DFT results

crystal	symmetry	functional	density ρ [g cm⁻³]	ΔE vs. competing phases [meV atom⁻¹]	E_coh per atom [eV atom⁻¹]
MgBeIn2Te5	P1	DFT (r2SCAN)	5.04	28	2.98
RbBiS2	C2/c	r2SCAN+rVV10	4.63	59	3.26